First-principles data

* Ga atom inserted into amorphous HfO2, ensemble mean over amorphous models, lowest-energy site in each: PBEsol on r2SCAN geometries (remark: not checked against measurements; a learned potential made the glass; charge or spin leaves the guest in some cells; this method may prefer other sites) donor level (+/0) above Ev 3.23 eV
* a C dangling bond (backed by three Si) near the interface of SiO2 on the polar faces of 4H-SiC, 0.8 Å into the 4H-SiC from interface 2, the C face, (000-1), of 4H-SiC against SiO2, total charge 0, reaction: C• + NH3 → C-NH2 + H: HSE06 + transition-state theory with a kT/h prefactor (remark: one path at one site in one model; not checked against measurements) log10 of the zero-point-energy-corrected forward reaction frequency in Hz (s⁻¹) at 125 °C -7.9, log10 of the zero-point-energy-corrected forward reaction frequency in Hz (s⁻¹) at 400 °C 0.8, log10 k_−1 (k_−1 in s⁻¹, reverse step, ZPE-corrected) at 125 °C 1.7, log10 k_−1 (k_−1 in s⁻¹, reverse step, ZPE-corrected) at 400 °C 6.5
* hydroxylated (111) surface of bixbyite-type Y2O3 with a bridging OH coverage of 3.1 nm⁻², Ti atom (in Cl3Ti; bonded to 3 Cl, and to 2 O of the surface) of the adsorbed product of the step O-H* + TiCl4 → O-TiCl3* + HCl, surface coverage 0.52 nm⁻²: r2SCAN ΔSCF on r2SCAN+rVV10 geometries (remark: its lab check passed, but had no case like this; its calibration, in a metal, may not carry over; the product may have lower forms; less sure, as electrons probably drifted into a level that the hole pulls down; less sure for a transition metal in a compound) Ti 2p3/2 core-level binding energy (CLBE, from the surface's pre-adsorption vacuum level, aligned to one measured peak) 460.82 eV
* pristine (0001) surface of hexagonal La2O3, ordered monolayer of the thiol C18H38S (R-SH → RS* + H*, R = octadecyl, H* on a surface anion): r2SCAN+rVV10 on rev-vdW-DF2 geometries (remark: not checked against measurements; a small difference, which magnifies errors; at one density or more, includes a rearrangement of the surface) reaction energy ΔEr per molecule inserted into the monolayer (from 2.99 to 3.74 molecules/nm², negative if downhill) -3.7 eV, reaction energy ΔEr per molecule inserted into the monolayer (from 3.74 to 4.99 molecules/nm², negative if downhill) -0.3 eV
* bare TiN(100), surface Ti atom (bonded to 5 N, and to O of the adsorbate; 0.2 Å above the adsorbate-free surface's top heavy atom) beside intact adsorbed HCHO, coverage 0.86 per nm²: r2SCAN+rVV10 minimum bond distance r_min(Ti–N) 2.13 angstrom, longest Ti-N bond distance 2.30 angstrom, surface–adsorbate Ti–O bond length 1.82 angstrom
* trimethylsilylated α-cristobalite SiO2(101) (2.4 OSiMe3/nm², 2.4 OH/nm²), O atom (in a molecule with no bond to the surface; bonded to C; accepting an H bond from O) of intact adsorbed tBuCOOH, surface coverage 0.61 nm⁻²: r2SCAN on r2SCAN+rVV10 geometries (remark: one of several forms of this termination; at best metastable, as a reacted form is lower) ground-state Bader charge of O -1.21 e, q_Bader(O) with the core hole (hole charge included) -0.69 e, adsorbate Bader electron gain in the core-hole state (overstates charge transfer) 0.09
* amorphous In-Ga oxide (In:Ga = 1:5), Ga atom (bonded to 5 O; to 4 O without the defect; 2.48 Å from the defect) at interstitial H (charge -1; as a hydroxyl; nearest metals Ga at 2.4 Å, Ga at 2.5 Å, In at 2.6 Å, Ga at 3.0 Å and Ga at 3.1 Å): LAK on r2SCAN geometries (remark: such values missed their lab check; a learned potential made the glass; metals trap two of the electrons, and in HSE06 such forms are almost never as stable as charge +1) ⁷¹Ga quadrupolar coupling constant C_Q -16.1 MHz
* the reaction Ru(C2H5)Cp(CO)2* → Ru(cyclo[CCHCHCHCH])(C2H5)(CO)2* + H* on Ru(0001) precovered with 7.5 NH per nm², 1.59 nm² cell: rev-vdW-DF2 (remark: the layer has a lower arrangement that the search missed) dTS(C-H), breaking bond 1.60 angstrom, imaginary frequency of the transition state (magnitude, rigid slab) 551 1/cm, q_Bader(ads) at the TS -1.24 e, zero-point vibrational energy correction to the forward reaction barrier -0.16 eV